First-principles data

## glassy InGaZnO₄, O atom (bonded to 2 In, 1 Ga and 1 Zn; 3.72 Å from the defect) at an O vacancy (charge +2; the missing O was bonded to 1 In and 3 Zn; nearest metals Zn at 2.2 Å, In at 2.2 Å, Zn at 2.4 Å, Zn at 2.5 Å and Zn at 3.3 Å)
r²SCAN results
remark: not checked against measurements; a learned potential made the glass; without the cell's charged background, about 0.2 eV higher per unit of positive charge; with the core hole its sign may differ
initial-state O 1s binding-energy shift (relative to its element's mean in the defect-free film): 0.56 eV
initial-state O 1s binding-energy shift (relative to the same atom without the defect): 0.16 eV